Computed values

Crystal, System, Functional, Remark, Result
2H-MoSe2 (P63/mmc) with a substitutional Sn_Mo density of 6.7×10²⁰ cm⁻³ (4.17% of the Mo sublattice), "bulk layered crystal, periodic array of neutral dopants, at the undoped r2SCAN+rVV10 lattice, site symmetry -6m2", r²SCAN+rVV10, not checked against measurements, mean NN distance dNN of Sn 2.666 Å; Sn displacement from the substitutional site 0.00 Å; total magnetic moment per dopant 2 μ_B; mean undoped-host bond length at the substitution site 2.530 Å
GaSb (F-43m) with Sn on 1.56% of the Ga sites (2.7×10²⁰ cm⁻³), "periodic array of neutral dopants, at the undoped r2SCAN+rVV10 lattice, site symmetry -43m", r2SCAN, not checked against measurements, mean NN distance dNN of Sn 2.802 Å; Sn displacement from the substitutional site 0.00 Å; mean undoped-host bond length at the substitution site 2.643 Å
rutile GeO2 (P42/mnm) with Sn on 2.08% of the Ge sites (7.5×10²⁰ cm⁻³), "periodic array of neutral dopants, at the undoped r2SCAN lattice, site symmetry mmm", r2SCAN, not checked against measurements, mean NN distance dNN of Sn 2.007 Å; minimum nearest-neighbour distance of Sn 2.006 Å; longest bond length around Sn 2.008 Å; Sn displacement from the substitutional site 0.00 Å; mean undoped-host bond length at the substitution site 1.888 Å